Within HSE06 ΔSCF on r2SCAN+rVV10 geometries, an O atom (in O3; bonded to O, and to C of the surface; accepting an H bond from O) of reacted O3 (turned into CH3O3 (with CH3 from the slab, on Si)) on α-cristobalite SiO2(101) with 2.4 OSiMe3 and 2.4 OH per nm² (coverage 0.61 per nm²) (remark: its lab check passed, but had no case like this; one of several forms of this termination; other products may be lower; less sure, as electrons probably drifted into a level that the hole pulls down) is found to have an O 1s core ionization energy (relative to the vacuum level of the surface with no adsorbate, calibrated using one experimental peak) of 539.10 eV and an oxygen 1s core-electron binding energy shift (ΔCEBE) from the same level in the substrate of 1.87 eV.